Simulation summary

We ran GGA-PBEsol on Nb$_{3}$ZrO$_{6}$ in R-3 and found that its elastic constant C33 is 220.1 GPa, its elastic constant C44 is 81.59 GPa, its Poisson's ratio (Hill average) is 0.308, its longitudinal speed of sound in a polycrystal is 6.360 km/s, its transverse speed of sound in a polycrystal is 3.349 km/s and its elastic Debye temperature is 464.7 K.
When RbCsHCl in R3m ((0001)-plane biaxial strain: -0.8%) is calculated with LC-ωPBE, the computed band gap is 9.38 eV.
We ran PET-OMAD-S (machine-learned potential) on CuRh$_{2}$Ba in R-3m and found that its formation energy is 0.00 eV per atom.
When PdYGe$_{2}$ in R-3m is calculated with GGA-PBEsol (remark: without LO-TO splitting), the highest zone-center phonon frequency is 219 cm⁻¹.
When PdHfGe in P-6m2 is calculated with PBEsol+DMFT, the largest lasting moment of a d shell in the paramagnet is 0.000 μB, the largest instantaneous moment of a d shell is 0.787 μB and the mass enhancement of the quasiparticles is 1.007.
When RhBiI$_{6}$ in C2 is calculated with HSE06+D3(BJ), the volume is 35.9 Å³ per atom.
We ran r²SCAN on SnTaNbS5O in Cm (remark: doubtful: the cell and its end members may not have kept one structure) and found that its energy of mixing from SnTaNbO6 and SnTaNbS6 in the Cm structure is 9.880 meV/atom.
When Cu$_{4}$RhPtMg$_{2}$ in I4/mmm is calculated with r2SCAN+SOC, the volume is 13.4 Å³ per atom.
When BaKAs in P6$_{3}$/mmc is calculated with r²SCAN, the computed band gap is 0.94 eV.
When Mg$_{3}$BeSeTe$_{2}$S in Cm is calculated with r2SCAN+D3(BJ), the mean electronic relative permittivity is 5.032 and the long-wavelength refractive index (mean over directions) is 2.243.
We ran HSE06 on Al$_{2}$RhNi in P3m1 and found that its lowest optical phonon at the zone centre (negative if imaginary) is 87.49 cm⁻¹.
We ran HSE06 on TiTaSb in P4/nmm and found that its computed band gap is 0.00 eV.